DFT results

Ni6Zn5In (Immm); DFT-r2SCAN; free-carrier plasma energy without interband screening: 6.10 eV; minimum unscreened ħω_p over polarizations: 5.14 eV; lowest plasmon frequency: 13.42 eV; localized surface plasmon resonance quality factor −ε1/ε2 at 633 nm: 0.69; solar energy absorption of an opaque layer: 38 %; luminous transmittance of a 10 nm thick film: 39 %
Pt3GaB (P21/m); DFT-r2SCAN; free-carrier plasma energy without interband screening: 4.69 eV; minimum unscreened ħω_p over polarizations: 3.51 eV; lowest plasmon frequency: 19.22 eV; solar energy absorption of an opaque layer: 43 %; luminous transmittance of a 10 nm thick film: 23 %; hyperbolic window width: 0.00 eV
Pd6SnBi (No. 123); DFT-r2SCAN; free-carrier plasma energy without interband screening: 3.57 eV; minimum unscreened ħω_p over polarizations: 3.46 eV; lowest plasmon frequency: 20.61 eV; localized surface plasmon resonance quality factor −ε1/ε2 at 633 nm: 0.24; solar energy absorption of an opaque layer: 37 %; luminous transmittance of a 10 nm thick film: 15 %
Sc4Au2O (No. 139); DFT-r2SCAN; free-carrier plasma energy without interband screening: 3.00 eV; minimum unscreened ħω_p over polarizations: 1.99 eV; lowest plasmon frequency: 8.22 eV; solar energy absorption of an opaque layer: 49 %; luminous transmittance of a 10 nm thick film: 28 %; hyperbolic window width: 0.24 eV
Ba3Rh7In2 (No. 166); DFT-r2SCAN; free-carrier plasma energy without interband screening: 2.45 eV; minimum unscreened ħω_p over polarizations: 1.95 eV; lowest plasmon frequency: 11.24 eV; localized surface plasmon resonance quality factor −ε1/ε2 at 633 nm: 0.30; solar energy absorption of an opaque layer: 40 %; luminous transmittance of a 10 nm thick film: 25 %
Ba2YSe3 (No. 164); r²SCAN+rVV10; free-carrier plasma energy without interband screening: 2.93 eV; minimum unscreened ħω_p over polarizations: 1.61 eV; lowest plasmon frequency: 1.53 eV; threshold photon energy ħω_ib for interband absorption: 0.40 eV; energy width of the transparent range above the plasmon: 1.55 eV; solar energy absorption of an opaque layer: 67 %
YScMgGa (No. 216); DFT-r2SCAN; free-carrier plasma energy without interband screening: 2.94 eV; lowest plasmon frequency: 13.08 eV; threshold photon energy ħω_ib for interband absorption: 0.60 eV; localized surface plasmon resonance quality factor −ε1/ε2 at 633 nm: 0.01; solar energy absorption of an opaque layer: 45 %; luminous transmittance of a 10 nm thick film: 22 %
La7Bi2SbN2 (No. 139); r²SCAN+rVV10; free-carrier plasma energy without interband screening: 3.21 eV; minimum unscreened ħω_p over polarizations: 1.35 eV; lowest plasmon frequency: 11.06 eV; solar energy absorption of an opaque layer: 54 %; luminous transmittance of a 10 nm thick film: 46 %; hyperbolic window width: 0.00 eV
AuSn2 (R-3m); DFT-r2SCAN; free-carrier plasma energy without interband screening: 7.44 eV; minimum unscreened ħω_p over polarizations: 6.48 eV; lowest plasmon frequency: 12.76 eV; localized surface plasmon resonance quality factor −ε1/ε2 at 633 nm: 1.3; solar energy absorption of an opaque layer: 24 %; luminous transmittance of a 10 nm thick film: 21 %
Zn4As2P (No. 227); DFT-r2SCAN; free-carrier plasma energy without interband screening: 3.12 eV; lowest plasmon frequency: 15.66 eV; solar energy absorption of an opaque layer: 60 %; luminous transmittance of a 10 nm thick film: 52 %; mean interband ε″ (800–2500 nm): 13
NbPd4Zn5 (No. 123); DFT-r2SCAN; free-carrier plasma energy without interband screening: 5.23 eV; minimum unscreened ħω_p over polarizations: 5.04 eV; lowest plasmon frequency: 12.68 eV; localized surface plasmon resonance quality factor −ε1/ε2 at 633 nm: 0.50; solar energy absorption of an opaque layer: 35 %; luminous transmittance of a 10 nm thick film: 31 %
ZnSc4Se2S (P2/m); DFT-r2SCAN; free-carrier plasma energy without interband screening: 2.79 eV; minimum unscreened ħω_p over polarizations: 2.48 eV; lowest plasmon frequency: 17.77 eV; localized surface plasmon resonance quality factor −ε1/ε2 at 633 nm: 0.08; solar energy absorption of an opaque layer: 52 %; luminous transmittance of a 10 nm thick film: 44 %
Sc3Cu2Ga9 (Immm); DFT-r2SCAN; free-carrier plasma energy without interband screening: 3.80 eV; minimum unscreened ħω_p over polarizations: 3.24 eV; lowest plasmon frequency: 14.81 eV; solar energy absorption of an opaque layer: 38 %; luminous transmittance of a 10 nm thick film: 15 %; hyperbolic window width: 0.00 eV
PdAuZn6 (No. 12); DFT-r2SCAN; free-carrier plasma energy without interband screening: 7.40 eV; minimum unscreened ħω_p over polarizations: 6.65 eV; lowest plasmon frequency: 11.82 eV; localized surface plasmon resonance quality factor −ε1/ε2 at 633 nm: 0.76; solar energy absorption of an opaque layer: 26 %; luminous transmittance of a 10 nm thick film: 22 %
MgHfIrPt (No. 216); DFT-r2SCAN; free-carrier plasma energy without interband screening: 6.10 eV; lowest plasmon frequency: 15.18 eV; localized surface plasmon resonance quality factor −ε1/ε2 at 633 nm: 0.84; solar energy absorption of an opaque layer: 36 %; luminous transmittance of a 10 nm thick film: 51 %; mean interband ε″ (800–2500 nm): 39
DyPdPb (No. 189); DFT-r2SCAN; free-carrier plasma energy without interband screening: 3.10 eV; minimum unscreened ħω_p over polarizations: 1.76 eV; lowest plasmon frequency: 13.23 eV; localized surface plasmon resonance quality factor −ε1/ε2 at 633 nm: 0.05; solar energy absorption of an opaque layer: 44 %; luminous transmittance of a 10 nm thick film: 27 %